Calculated properties

According to PBEsol, Ca2MgPAs (space group Cmc21) has a hole mass (harmonic mean over directions) of 1.567 m_e, a shear modulus (Hill average) of 31.90 GPa, a Young's modulus (Hill average) of 78.92 GPa, a Poisson's ratio (Hill average) of 0.237, a longitudinal speed of sound in a polycrystal of 5.632 km/s and a transverse speed of sound in a polycrystal of 3.307 km/s.
According to rMS-RPBEl, Sn2Ge3Se2Te3 (space group R3m) (remark: doubtful: the gap is so narrow that the bands may be inverted) has a hole mass (harmonic mean over directions) of 0.299 m_e.
According to r²SCAN, K2AlGaSe4 (space group C2) has a hole mass (harmonic mean over directions) of 1.226 m_e, a shear modulus (Hill average) of 8.72 GPa, a Young's modulus (Hill average) of 22.28 GPa, a highest zone-centre vibration of the computed cell of 388.4 cm⁻¹, an energy of mixing from KGaSe2 and KAlSe2 in the C2/c structure of 2.529 meV/atom and a Poisson's ratio (Hill average) of 0.278.
According to PBEsol, Al5NP4 (space group Imm2) has a hole mass (harmonic mean over directions) of 0.430 m_e.
At the r²SCAN+D3(BJ) level, a two-dimensional structure of ZrSnS4 (space group C2/c) (1L) shows a hole mass (harmonic mean over directions) of 0.497 m_e.
At the HSE06 level, Be3HgTe2S2 (space group Cmm2) shows a hole mass (harmonic mean over directions) of 0.275 m_e, a shear modulus (Hill average) of 34.33 GPa, a Young's modulus (Hill average) of 87.75 GPa, an energy of mixing from Be3HgTe4 and Be3HgS4 in the P-43m structure of 79.44 meV/atom, a Poisson's ratio (Hill average) of 0.278 and a longitudinal speed of sound in a polycrystal of 4.535 km/s.
At the PBEsol+D3 level, SrSiO3 (strontium metasilicate) (space group R-3m) shows a hole mass (harmonic mean over directions) of 1.354 m_e.
At the SG4 level, BeOsSi (space group I4mm) shows a hole mass (harmonic mean over directions) of 0.313 m_e, a shear modulus (Hill average) of 205.1 GPa, a Young's modulus (Hill average) of 487.5 GPa, an elastic constant C11 of 489.2 GPa and an elastic constant C12 of 143.1 GPa.
According to PBEsol, a two-dimensional structure of HfSeH2 (space group R-3m) (3-layer slab) has a hole mass (harmonic mean over directions) of 0.626 m_e.
At the LDA+U level, CdCo2F6 (space group P-31m) (remark: doubtful) shows a hole mass (harmonic mean over directions) of 8.359 m_e.
According to r²SCAN, CsBiSTe (space group R3m) (remark: doubtful) has a hole mass (harmonic mean over directions) of 0.695 m_e.
At the r²SCAN level, Mg3ZnGe2Si2O12 (space group P1) (remark: doubtful) shows a hole mass (harmonic mean over directions) of 2.470 m_e.
At the r²SCAN level, LaLu7Si8O28 (space group P1) (remark: doubtful) shows a hole mass (harmonic mean over directions) of 4.371 m_e.
At the r²SCAN level, SrCaSb2O2Se3 (space group Cm) shows a hole mass (harmonic mean over directions) of 0.316 m_e and a median energy of the optical transitions of 2.946 eV.
At the HISS+SOC level, BiSF (space group Pnma) (remark: doubtful) shows a hole mass (harmonic mean over directions) of 0.628 m_e.
According to PBEsol+D3(BJ), a sheet of As2Se3 (space group P-3m1) (1 layer) has a hole mass (harmonic mean over directions) of 0.508 m_e.
According to r²SCAN, AgHg2GaSe2S2 (space group Fmm2) has a hole mass (harmonic mean over directions) of 0.570 m_e, a shear modulus (Hill average) of 15.59 GPa, a Young's modulus (Hill average) of 42.88 GPa, an energy of mixing from AgHg2GaSe4 and AgHg2GaS4 in the I-42m structure of 5.312 meV/atom, a Poisson's ratio (Hill average) of 0.375 and a longitudinal speed of sound in a polycrystal of 3.455 km/s.
At the PBEsol level, anti-Ruddlesden–Popper Ca4Bi2O shows a hole mass (harmonic mean over directions) of 0.177 m_e.
According to r²SCAN, SnSi5Ge8 (space group Cm) has a hole mass (harmonic mean over directions) of 0.136 m_e and an energy of mixing from Sn3Ge4 and Si3Ge4 in the C2/m structure of 19.04 meV/atom.
At the PBEsol level, Cs4Li3AgTi2Te8 (space group C2) shows a hole mass (harmonic mean over directions) of 0.724 m_e and an energy of mixing from Cs2Li2TiTe4 and Cs2Ag2TiTe4 in the C222 structure of 0.105 meV/atom.
According to MS-PBEl, Os4Sb4Te3S (space group P1) has a hole mass (harmonic mean over directions) of 0.647 m_e.
At the LDA level, a two-dimensional structure of GeAs2Te4 (space group R-3m) (1L) shows a hole mass (harmonic mean over directions) of 0.241 m_e.
According to HSE12s, Rb2CdFCl3 (space group Immm) (remark: doubtful) has a hole mass (harmonic mean over directions) of 1.874 m_e.
According to vdW-DF2, W2RuSe4 (space group P-1) has a hole mass (harmonic mean over directions) of 0.828 m_e.